Computed values

compound  system  functional  remark  result
single gas-phase pair of neutral Br and Ta atoms  lowest state identified, atoms colliding head-on, vs. initial relative kinetic energy  scalar-relativistic MP2  not checked against measurements  distance of closest approach (at 300 eV) 0.915 Å; distance of closest approach (at 1000 eV) 0.677 Å
single gas-phase pair of neutral H and Sb atoms  lowest state identified, atoms colliding head-on, vs. initial relative kinetic energy  scalar-relativistic LDA  not checked against measurements  distance of closest approach (at 1000 eV) 0.2039 Å; distance of closest approach (at 3000 eV) 0.109 Å